Calculations on an adsorbed Si atom on the Rh(110) surface (1.6 Si atoms per nm², energetically preferred site) with rev-vdW-DF2 yield a vertical offset of Si above the highest atoms of the clean substrate of 1.01 angstrom, a shortest Si–Rh distance of 2.33 angstrom and a QTAIM charge of Si of 0.58 e.